DFT results

| Formula | System | Functional | Remark | Result |
|---|---|---|---|---|
| reaction HI* → H* + I* on Ir(111) precovered with 3.1 acac per nm² | 1.61 nm² cell, acac: acetylacetonate | harmonic transition-state theory on RPBE//rev-vdW-DF2 | the layer has a lower arrangement that the search missed; the barrier may be far too high, as the path may not begin at the reactant's lowest pose; the layer rearranges into a higher form than its reference, and a lower one may exist; the search may have missed a lower arrangement of the layer; the saddle is mainly another motion than the bond's breaking; the reactant is unbound in this method, so this means little | log10(k_f/s⁻¹) at 200 °C -5.8; log10(k_f/s⁻¹) at 300 °C -2.7; log10(k_f/s⁻¹) at 400 °C -0.5 |
| the reaction Si2H6* → 2 SiH3* on Mo(110) precovered with 1.7 (CH3)3CN per nm² | 1.75 nm² cell | harmonic transition-state theory on r2SCAN+rVV10//rev-vdW-DF2 | the same calculation in rev-vdW-DF2 missed its lab check on clean surfaces' barriers; an adsorbed state may be short-lived; only a state on top of the layer, and a chemisorbed one may have been missed; it may split as it lands; the path may rise further; only an estimate, as no saddle converged; further bonds break past the saddle | log10(k_f/s⁻¹) at 200 °C 7.0; log10(k_f/s⁻¹) at 300 °C 7.6; log10(k_f/s⁻¹) at 400 °C 8.1 |
| OH* + * → H* + O* on Rh(100), with * a surface site | - | harmonic transition-state theory on r2SCAN+rVV10//rev-vdW-DF2 | the same calculation in rev-vdW-DF2 missed its lab check on barriers | log10(k_f/s⁻¹) at 200 °C 4.7; log10(k_f/s⁻¹) at 300 °C 6.1; log10(k_f/s⁻¹) at 400 °C 7.2; log10 k_b (s⁻¹ per site, unit coverages) at 300 °C 4.4 |
| dissociation of Ru(acac)3* into Ru(acac)2* and acac* on Ru(0001) with 12.6 preadsorbed Si atoms per nm² | 1.59 nm² cell, acac: acetylacetonate | harmonic transition-state theory on r2SCAN+rVV10//rev-vdW-DF2 | the same calculation in rev-vdW-DF2 missed its lab check on clean surfaces' barriers; the surface itself rearranges; an adsorbed state may be short-lived; the layer has a lower arrangement that the search missed; the search may have missed a lower arrangement of the layer; the path may rise further; only an estimate, as no saddle converged; may be too fast, as any rise to the separated fragments isn't counted | log10(k_f/s⁻¹) at 200 °C 5.6; log10(k_f/s⁻¹) at 300 °C 6.7; log10(k_f/s⁻¹) at 400 °C 7.5 |